CsLuSeTe (Pmm2) was studied in PBE0, where its computed smallest direct gap equals 2.999 eV.

Within PBEsol, a sheet of NbSnS2Se2 is found to have a work function of 5.5 eV.